Simulation summary

[r2SCAN+rVV10] InKTe (Cmcm) (remark: doubtful: it includes the strain energy of another functional's geometry): E_form = -0.83 eV atom⁻¹